First-principles data

Within r2SCAN, Li3CoMnO5 in C2/m is found to have an energy of formation of -2.0 eV per atom.

SrAuF in P4/nmm was studied in HSEsol, where its energy of formation equals -2.3 eV per atom.

SrAlON in I212121 was studied in r²SCAN+rVV10, where its energy of formation equals -2.2 eV per atom.

K2ZnCl4 in P21 was studied in PBE, where its energy of formation equals -1.7 eV per atom.

Within r2SCAN, MgMnO3 in R-3 is found to have an energy of formation of -2.5 eV per atom.

Within r²SCAN+rVV10, BaSr2TiS5 in I4/mcm is found to have an energy of formation of -2.2 eV per atom.

Ba2TiO3 in Immm was studied in r2SCAN, where its energy of formation equals -2.8 eV per atom.

V2C in Pbcn was studied in PBE, where its energy of formation equals -0.5 eV per atom. In the lab, V2C (phase not stated) shows a formation enthalpy of -35.4 kcal/mol, or -0.512 eV/atom (298 K).

FrSrSb in P4/nmm was studied in r²SCAN+rVV10, where its energy of formation equals -1.0 eV per atom.

LaPt2Al3 in Cmcm was studied in r2SCAN, where its energy of formation equals -1.1 eV per atom.

Within PBE, Ba2MgSb2 in Ibam is found to have an energy of formation of -1.0 eV per atom.

Within r²SCANh, BiGaO3 in R3c is found to have an energy of formation of -1.6 eV per atom.

Li2PtI4 in Cmcm was studied in r²SCAN+D4, where its energy of formation equals -0.8 eV per atom.

Within r2SCAN, KH4BO4 in I41/a is found to have an energy of formation of -1.6 eV per atom.

Y2Pt2Sn in P4/mbm (without spin polarization) was studied in PBE, where its energy of formation equals -1.1 eV per atom.

Within r²SCAN+U, Nd2NiPtO6 in P21/c is found to have an energy of formation of -2.4 eV per atom.